DFT results

Within DFT (r2SCAN), the magnesium indium titanium sulfide MgInTiS₄ (No. 74) is found to have an unsigned quadrupole coupling constant (QCC) of In of 76.8 MHz, a highest ν_NQR(In) of 12.6 MHz, an EFG V_zz (Ti) of -6.57 ×10²¹ V/m², a titanium electric field gradient (EFG) asymmetry parameter of 0.78, an unsigned quadrupole coupling constant (QCC) of Ti of 39.3 MHz and a highest ν_NQR(Ti) of 7.87 MHz.

Pt(NO₃)₂ (No. 14) was studied in r2SCAN+rVV10, where its mean atomic volume equals 11.9 A^3/atom.

Within r2SCAN+SOC, C₉H₁₃N₃O₃ (No. 2) is found to have a spin-splitting energy ΔE (VB) of 0.00 meV, a VB spin-splitting coefficient α of 0.00 eV Å, a spin splitting of the conduction band of 0.00 meV and a SOC-induced spin-splitting parameter α (conduction band) of 0.00 eV Å.

Within DFT (r2SCAN), the cobalt nickel germanide CoNi₃Ge₄ (No. 6) is found to have a net magnetic moment μ of 0.00 μB per atom.

Within DFT (r2SCAN), intermetallic TbPdZn (No. 189) is found to have a G of 26.9 GPa, a Young's modulus of 74.0 GPa, a ν of 0.37, a crystal density of 9.40 g/cm^3, an incompressibility K of 96.9 GPa and an elastic anisotropy (universal index) of 0.23.

Within hybrid DFT (HSE06), BaCd(CO₃)₂ (No. 148) is found to have a theoretical band-gap energy of 5.46 eV.

C14H20ClN (P21) was studied in r2SCAN+rVV10, where its electron effective mass m_n* (density of states) equals 7.9 mₑ, its N_c at 300 K equals 5.6e+20 cm⁻³, its energy separation to the next conduction band equals 0.00 eV, its m_h* equals 2.8 mₑ, its density-of-states mass m_d* for holes equals 3.1 mₑ and its effective density of states at the valence band edge at 300 K equals 1.4e+20 cm⁻³.

Y₃SbS (No. 63) was studied in r2SCAN+rVV10, where its electronic density of states N(E_F) with SO coupling equals 0.52 per eV per atom.

Within r2SCAN+U, the strontium cobalt oxide SrCo₄O₈ (No. 12) is found to have an antiferromagnetic ordering temperature of 50 K, a T_MF of 104 K, a Curie–Weiss temperature of -57 K, a width of the magnon spectrum of 63 meV, a maximum magnon velocity of 21 km/s and a minimum magnon velocity v_min of 1.9 km/s.

Within DFT (r2SCAN), intermetallic CoAl₂ (No. 123) is found to have an EFG V_zz (Co) of -2.74 ×10²¹ V/m², a cobalt electric field gradient (EFG) asymmetry parameter of 0.00, an unsigned quadrupole coupling constant (QCC) of Co of 27.8 MHz, a highest ν_NQR(Co) of 5.97 MHz, an EFG V_zz (Al) of 5.84 ×10²¹ V/m² and an aluminum electric field gradient (EFG) asymmetry parameter of 0.47.

Zr2Fe2Ga (P4/mbm) was studied in DFT (r2SCAN), where its logarithmic volume derivative of the magnetic moment equals 1.15 and its incompressibility K equals 114 GPa.

Within DFT (r2SCAN), intermetallic Sr₂Ca₂Ga₃ (No. 12) is found to have an EFG V_zz (Sr) of 2.96 ×10²¹ V/m², a strontium electric field gradient (EFG) asymmetry parameter of 0.49, an unsigned quadrupole coupling constant (QCC) of Sr of 21.8 MHz, a highest ν_NQR(Sr) of 3.57 MHz, an EFG V_zz (Ca) of -0.99 ×10²¹ V/m² and a calcium electric field gradient (EFG) asymmetry parameter of 0.13.

CaCu3O(PO4)3 (P21/m) was studied in DFT (r2SCAN), where its mean atomic volume equals 11.4 A^3/atom.

Within r2SCAN shifted to the HSE06 gap, the actinium gallium iridium oxide AcGaIrO₆ (No. 149) is found to have a refractive index extrapolated to infinite wavelength of 2.38, an ion-clamped dielectric constant of 5.69, an optical constant n at 589 nm of 2.97, a Δn (long-wavelength limit) of 0.147, a birefringence at 589 nm of 0.778 and a direct absorption onset at α = 1 μm⁻¹ of 1.90 eV.

MoBr₂Cl₂ (No. 12) was studied in r2SCAN+U+rVV10 shifted to the HSE06 gap, where its RI at 589 nm (53° from the c axis) equals 2.27, its n (λ = 589 nm, E at 16° to a) equals 3.34 and its n(589 nm) at 9° from the b axis equals 3.91.

Within r2SCAN+rVV10, LiBrO4·3H2O (P63mc) is found to have a hydrostatic pressure coefficient of the energy gap of -119 meV/GPa, a theoretical band gap volume deformation potential of 3.03 eV, a theoretical a_V (lowest direct gap) of 3.27 eV and an incompressibility K of 25.4 GPa.